{"formula": "TiSnS2Se2", "sg": "P-3m1, no. 164", "xc": "r²SCAN+D3(BJ)", "ρ [g/cm^3]": 4.732, "average nearest-neighbor distance [Å]": 2.566, "unit-cell parameter a [Å]": 3.633, "c-axis length [Å]": 11.93, "average distance from the Sn site to its 6 nearest neighbors [Å]": 2.659}
{"formula": "K4Na4SOSe2", "sg": "I4mm", "xc": "HSE06 hybrid DFT", "ρ [g/cm^3]": 2.430, "average nearest-neighbor distance [Å]": 2.775, "unit-cell parameter a [Å]": 6.441, "c-axis length [Å]": 14.97, "mean interatomic distance between sulfur and its 4 nearest neighbouring atoms [Å]": 2.891, "mean interatomic distance between oxygen and its 4 nearest neighbouring atoms [Å]": 2.325}
{"formula": "PdPt2Te6", "sg": "R-3, no. 148", "xc": "DFT (PBEsol)", "ρ [g/cm^3]": 9.644, "average nearest-neighbor distance [Å]": 2.692, "unit-cell parameter a [Å]": 6.999, "c-axis length [Å]": 15.37, "mean interatomic distance between palladium and its 6 nearest neighbouring atoms [Å]": 2.701, "mean interatomic distance between platinum and its 6 nearest neighbouring atoms [Å]": 2.694}
{"formula": "CsK3RbF5", "sg": "Cm, no. 8", "xc": "r2SCAN meta-GGA", "ρ [g/cm^3]": 3.384, "average nearest-neighbor distance [Å]": 2.670, "unit-cell parameter a [Å]": 12.99, "unit cell dimension b [Å]": 3.897, "c-axis length [Å]": 9.581, "lattice angle β of the conventional cell [degrees]": 119.4}